DFT results

Q: What does DFT-HSE06 give for gallium vacancy near the heterointerface of pseudomorphic Al$_{0.5}$Ga$_{0.5}$N grown on GaN(0001) (4.2 Å into the GaN from interface 2, the N face, (000-1), of GaN against Al0.5Ga0.5N, at a site bonded to 4 N) (remark: one site in one model; the defect moves or rebonds away from this site; a broken-symmetry spin state; this method missed its lab check)?
A: The Hubbard U of the defect level, U_eff, with q = +2 as the middle charge state is -0.01 eV and the Hubbard U of the defect level, U_eff, with q = +1 as the middle charge state is -0.23 eV.